## WB₂O₆ (C2)
DFT (r2SCAN) results
net magnetization: 0.00 μB/atom